| Crystal | Space group | Case | Theory | Remark | ΔHf [eV/atom] |
|---|---|---|---|---|---|
| SnSi4C5 | R3m, No. 160 | - | PBE | doubtful: it includes the strain energy of another functional's geometry | 0.06 |
| PtPdNi2SiGe3 | Pm, No. 6 | - | LDA | doubtful: it includes the strain energy of another functional's geometry | -0.48 |
| PrFe2GaSb | I4mm | - | LDA | doubtful | -0.36 |
| TaWMo2S8 | P3m1, No. 156 | - | r²SCAN+D3(BJ) | - | -1.07 |
| In5PAs2Sb2 | R3m, No. 160 | - | LDA | doubtful: it includes the strain energy of another functional's geometry | -0.11 |
| InSbSeTe2 | R3m, No. 160 | - | PBE+D3(BJ) | - | -0.25 |
| Ba3SiO5 | I4/mcm, No. 140 | - | LDA | doubtful: it includes the strain energy of another functional's geometry | -3.21 |
| CdZn2SeTe2 | P3m1, No. 156 | - | PET-MAD-S 1.6 (machine-learned potential) | - | -0.63 |
| BePdF6 | R-3 | - | PBE | - | -1.84 |
| CaY2Te2Se2 | P2/m, No. 10 | - | RPBE | - | -1.69 |
| Al4Ga8C3 | C2, No. 5 | - | PBE | - | 0.28 |
| MoReS3Se | Pm, No. 6 | sheet, 1 layer | PET-MAD-S 1.6 (machine-learned potential) | doubtful: it includes the strain energy of another functional's geometry | -0.62 |